volume diffusion of silver in copper by rev-vdW-DF2 (remark: the same calculation in r2SCAN missed its lab check) => activation energy for diffusion (including any defect formation energy) 1.71 eV
Cl diffusion along the Σ3 (112)[1-10] symmetric tilt grain boundary in fcc Rh by RPBE (remark: the same calculation in r2SCAN missed its lab check) => Q along [1$\bar{1}$0] (formation + migration) 1.33 eV, Q along [11$\bar{1}$] (formation + migration) 2.01 eV
indium diffusion along the (10$\bar{1}$1)[1$\bar{2}$10] symmetric tilt grain boundary in hexagonal close-packed ruthenium by r2SCAN (remark: this method missed its lab check) => Q along [1$\bar{2}$10] (formation + migration) 3.54 eV, Q along [10$\bar{1}$$\bar{2}$] (formation + migration) 4.26 eV, activation energy difference relative to bulk diffusion, along the easiest direction -1.23 eV, activation enthalpy of s·δ·D$_{gb}$ relative to volume diffusion, lowest-energy direction -1.58 eV
volume diffusion of phosphorus in molybdenum by PBEsol (remark: the same calculation in r2SCAN missed its lab check) => activation energy for diffusion (including any defect formation energy) 3.91 eV
Cl diffusion along the Σ5 (001) twist GB in fcc Ir by PBEsol (remark: the same calculation in r2SCAN missed its lab check) => Q along [310] (formation + migration) 2.36 eV, Q along [$\bar{1}$30] (formation + migration) 2.36 eV